Computed values

hexagonal manganese cobalt tungsten germanide (Mn6Co6WGe5) (No. 189), middle pair / r2SCAN meta-GGA (remark: doubtful: the cell, or its vacuum, may be too small for this result) / net spin moment of the cell: 39.87 μB
hexagonal Mn6BSi2 (No. 189) / r2SCAN meta-GGA / density of states within about 0.4 eV of the Fermi level: 0.493 states/eV per atom / spin polarisation near the Fermi level: -13.79 % / largest spin moment on one atom: 3.129 μB
hexagonal intermetallic Sc3RuAl3Sn2(10-10) slab (No. 189), film thickness 18.0 Å / HISS / work function: 3.53 eV
monoclinic intermetallic Rh7Pt5 (No. 12), Au_{Rh} defect (next to 5 Pt and 7 Rh), substituted fraction x = 1/21 / SevenNet-0 (machine-learned potential) / substitution energy: 0.54 eV
triclinic AlIn5As2Sb4 (No. 1), Te_{Sb} defect (site 2 of 4), substituted fraction x = 1/12 / DFT (PBEsol) (remark: doubtful: the k-mesh, or the interpolation on it, may be too coarse) / substitution energy: -0.20 eV
NbOBr2, sheet / r²SCAN+SOC / ionization potential: 5.91 eV
trigonal ZnCd3S2Te2(11-20) slab (No. 156), film thickness 4.3 Å / DFT (PBEsol) / surface energy: 0.24 J/m2
rhombohedral intermetallic SrIrRh2Ga4 (No. 166), v_{Sr}^{0} defect, 32-atom cell, chemical potentials of the pure elements / HSE06 hybrid DFT (remark: doubtful: it includes the strain energy of another functional's geometry) / formation energy: 2.75 eV